First-principles data

DFT-PBEsol gives a (110) slab of Y4CoAg in C2/c, monoclinic (t_film = 13.5 Å) a vacuum work function of 3.20 eV.

DFT-PBEsol predicts that a (110) slab of VNi2Ga in P4/mmm, tetragonal (t_film = 7.4 Å) has a vacuum work function of 4.62 eV.

HSE12s gives the (110) surface of MgZr2Mo in P4/mmm (9.6 Å film) a vacuum work function of 4.14 eV.

DFT-PBEsol gives the (001) surface of CaMn4Ge6 in I-42m (13.1 Å film) a vacuum work function of 4.97 eV.

DFT-PBEsol predicts that a (0001) slab of Sc4HfAl2 in R-3m, rhombohedral (t_film = 14.5 Å) has a vacuum work function of 2.90 eV.

r2SCAN+rVV10 predicts that a (110) slab of Sc3ZnAl2 in P4/mmm, tetragonal (t_film = 9.3 Å) (remark: doubtful: the cells may differ in a second way, such as a distortion that only some of them made, so their differences needn't come from the stated change) has a vacuum work function of 3.78 eV.

DFT (r2SCAN) predicts that a (110) film of RuPtP (about 8 Å thick, with Ir for the outermost Pt) has a vacuum work function of 4.90 eV.

HSE12s gives the (001) surface of Ti3MoC3 in Cmcm (6.4 Å film) a vacuum work function of 4.11 eV.